r²SCAN run on Bi₇As₉O₂₄ (space group P1, no. 1) finished: shear modulus G = 21 GPa, elastic modulus (E) = 49 GPa
r²SCAN run on Hf₂NiRuSb₂ (space group I-42d, no. 122) finished: cell volume per atom = 19.7 Å³ per atom
band alignment in G0W0 (on r2SCAN's bands) run on (1 1 -1)-oriented Cs₂HfI₄Br₂ surface (space group C2/m, no. 12), against: water (remark: about 0.4 eV less on a face of like energy) finished: G0W0 driving force for photocatalytic hydrogen evolution at pH 7 = 1.12 eV, limiting driving force for water splitting at pH 7 on the most stable surface (G0W0) = 1.12 eV
HSE run on YAl4N5 (space group R3m) finished: computed bandgap = 3.49 eV
r²SCAN run on (1 1 3)-oriented W₃Ni₄Pd₄ surface (space group C2/m, no. 12), no spin finished: WF = 5.01 eV
r²SCAN run on HfPd₅Pb₂ (space group I4/mmm, no. 139) finished: crystal density = 11.56 g cm⁻³, atomisation energy per atom = 4.58 eV per atom, density of states at the Fermi level = 0.306 per eV per atom
r²SCAN run on Sr₇ZnIr₁₆O₄₈ (space group Cm, no. 8) finished: max. atomic moment = 0.73 Bohr magnetons, μ_0M = 0.00 T, ferromagnetic stabilization energy relative to the lowest competing magnetic order = -9 meV per magnetic atom
r²SCAN run on Ba₂BiV₃O₁₁ (space group P2₁/c, no. 14) finished: crystal density = 5.07 g cm⁻³, decomposition energy (negative if stable) = 14 meV/atom, atomisation energy per atom = 5.76 eV per atom
HSEsol run on SrCN₂ (strontium cyanamide) (space group I4/mcm, no. 140) finished: ΔE_f = -0.87 eV per atom [measured: SrCN2 (phase not stated): formation enthalpy -72.5 kcal/mol (298 K)]
r2SCAN+rVV10 run on Cs₂GeSe₃ (space group Cmce, no. 64) finished: elongation ratio of the Wulff shape = 1.12, degree of flatness of the equilibrium particle shape = 1.78, Wulff area fraction of the main facet family = 47 %, weighted surface energy γ̄ (Wulff shape) = 0.16 J/m2, formation energy E_f of 5 nm NPs = -0.937 eV per atom
r2SCAN+U run on (0001)-oriented Mg₂Ni₂Ta₂O₉ surface (space group P-3c1, no. 165) finished: E_vac − E_VBM = 5.86 eV
optB86b-vdW run on (0 0 1)-oriented AgBi surface (space group Pmma, no. 51) finished: WF = 4.24 eV